Calculated properties

Compound & Symmetry & Case & Method & Result & expt. \\
\hline
CdHg6ZnS8 & P-42m & neutral Zn-on-Hg antisite (site 3 of 3), 32-atom cell, from the pure elements & r2SCAN & defect formation energy -1.30 eV & - \\
MoGe$_2$ & P6$_2$22, #180 & (0001) face, d$_{slab}$ = 6.7 Å & PBEsol & calculated energy gap 0.00 eV & bulk MoGe2 (phase not stated): band gap = 0 eV (metallic, no gap) \\